When Sb2TeO6 in No. 41 is calculated with DFT (PBEsol), the theoretical VBM–CBM gap is 0.53 eV.
We ran r2SCAN meta-GGA on PtNiCu3Al5 in No. 8 and found that its theoretical VBM–CBM gap is 0.00 eV.
In the lab, AgAlO2 (R-3m) shows a = 2.89, c = 18.27 Å. We ran HSE06 hybrid DFT on delafossite AgAlO2 in R-3m and found that its a-axis length is 2.889 Å, its length of lattice vector c is 18.33 Å, its theoretical density is 6.273 g/cc, its mean nearest-neighbour (NN) spacing is 1.966 Å, its smallest first-neighbour distance of aluminum is 1.921 Å and its first-shell Al bond distance (max.) is 1.921 Å.
When PbAuF5 in No. 2 is calculated with rVV10 (remark: doubtful), the harmonic mean of the directional hole effective masses is 0.485 m0.
We ran rSCAN on InGa3PSb3 in P3m1 and found that its spectral reflectance at 589 nm is 38.94 %, its index of refraction at 589 nm is 4.210, its k (589 nm) is 0.661, its index of refraction at 193 nm is 0.984 and its k (193 nm) is 2.383.
We ran r2SCAN meta-GGA on ordered Cd0.25Zn0.75O in No. 115 (-2.25% biaxial strain in the (001) plane) and found that its cell volume per atom is 12.7 Å^3/atom.
We ran r2SCAN meta-GGA on LaCo3CuC in P6/mmm and found that its cell volume per atom is 12.6 Å^3/atom.
We ran DFT (PBEsol) on Mo2VCr2N5 in R3m (remark: doubtful) and found that its spin polarization near the Fermi level is 0.76 % and its maximum spin magnetic moment on a single atom is 2.468 μ_B.